{"compound": "CdNa2Sn", "space_group": "P6_3/mmc, No. 194", "system": "wavelength: 633, thickness: 10", "method": "r2SCAN", "reflectance at 633 nm [%]": 49, "plasmonic quality −ε1/ε2 at 633 nm": 0.00, "lightness L*": 79, "redness a*": -4, "yellowness b*": -2, "chroma C*": 5}
{"compound": "AsPtSr", "space_group": "P2_13, No. 198", "system": "wavelength: 633, thickness: 10", "method": "PBEsol", "reflectance at 633 nm [%]": 41, "plasmonic quality −ε1/ε2 at 633 nm": 0.00, "lightness L*": 72, "redness a*": -3, "yellowness b*": 1, "chroma C*": 3}
{"compound": "Hf2S3Zr2", "space_group": "P-3m1, No. 164", "system": "wavelength: 633, thickness: 10", "method": "r2SCAN", "reflectance at 633 nm [%]": 50, "plasmonic quality −ε1/ε2 at 633 nm": 0.00, "lightness L*": 77, "redness a*": -2, "yellowness b*": 7, "chroma C*": 8}
{"compound": "AsSr", "space_group": "P-62m, No. 189", "system": "wavelength: 633, thickness: 10", "method": "PBEsol", "reflectance at 633 nm [%]": 35, "plasmonic quality −ε1/ε2 at 633 nm": 0.00, "lightness L*": 67, "redness a*": 0.00, "yellowness b*": -7, "chroma C*": 7}
{"compound": "Ba2ClRbSi2", "space_group": "Cmmm, No. 65", "system": "wavelength: 633, thickness: 10", "method": "PBEsol", "reflectance at 633 nm [%]": 31, "plasmonic quality −ε1/ε2 at 633 nm": 0.00, "lightness L*": 63, "redness a*": 1, "yellowness b*": -8, "chroma C*": 8}
{"compound": "TaNCl", "space_group": "P21/m", "system": "wavelength: 633, thickness: 10", "method": "r2SCAN", "reflectance at 633 nm [%]": 29, "plasmonic quality −ε1/ε2 at 633 nm": 0.00, "lightness L*": 62, "redness a*": -1, "yellowness b*": -1, "chroma C*": 1}
{"compound": "purple plague (Al2Au)", "method": "r2SCAN", "reflectance at 633 nm [%]": 78, "contrast of the reflectance between polarisations at 633 nm [points]": 0, "ratio of the second-greatest to the greatest of the three principal plasma energies": 1}
{"compound": "CuI3", "space_group": "R-3m", "method": "r2SCAN+D4", "reflectance at 633 nm [%]": 19, "share of sunlight that a flat surface absorbs [%]": 82}